Calculated properties

At the PBEsol level, WTi2Mo2C5 (space group #160) shows a volume of 10 Å³ per atom. According to PBEsol, LaRuCrSi2 (space group #119) has a density of states within about 0.2 eV of the Fermi level of 0.510 states/eV per atom, a spin polarisation near the Fermi level of 24.75 %, a largest spin moment on one atom of 2.195 μB, a magnetocrystalline anisotropy (positive for an easy axis) of -0.003 meV/atom, a magnetocrystalline anisotropy per volume (positive for an easy axis) of -0.029 MJ/m³ and an orbital moment of the most magnetic element of 0.010 μB. According to r²SCAN0, ordered MgGeP1.5As0.5 (space group #6) (uniaxial [001] strain of -1%) has an energy relative to the unstrained cell of 0.605 meV/atom and a uniaxial stress, positive in tension of -0.872 GPa. At the LDA+U level, CaTiN2O8 (space group #147) (remark: doubtful) shows an electron effective mass of 4.78 electron masses. At the r²SCAN+D3(BJ) level, AuFeIBr3 (space group #1) shows a volume of 32 Å³ per atom. At the MACE-MPA-0 (machine-learned potential) level, Li2Ba7Cd2P12O40 (space group #2) shows a bulk modulus of 39 GPa. At the PBEsol level, BaZrO3 (space group I4/mcm) (+4.5% shear strain between [110] and [001]) shows an energy relative to the unstrained cell of 7.744 meV/atom and a shear stress of 3.880 GPa. At the HSE06 level, MgCdZn4O6 (space group #143) (biaxial ε_∥ = +3%, (0001) plane) shows a calculated smallest direct gap of 2.552 eV, an energy relative to the unstrained cell of 13.21 meV/atom and a mean in-plane stress, positive in tension of 5.488 GPa. At the PBEsol level, Rb2TiF5 (space group P4/mmm) shows a formation energy of -3.1 eV per atom. At the PBEsol level, elpasolite Cs2NaYBr6 (biaxial ε_∥ = +1.6%, (001) plane) (remark: doubtful) shows a hole mass (harmonic mean over directions) of 1.359 m_e. At the r2SCAN level, HfTi2GeO8 (space group Cmmm) shows a calculated smallest direct gap of 2.259 eV. According to PBEsol, Bi3Te2S2 (space group #12) has a lattice constant a of 15.44 Å, a lattice constant b of 4.384 Å, a lattice constant c of 7.049 Å, a density of 6.939 g/cm³, a mean distance to the nearest neighbour of 2.878 Å and a β of the conventional cell of 108.4 °.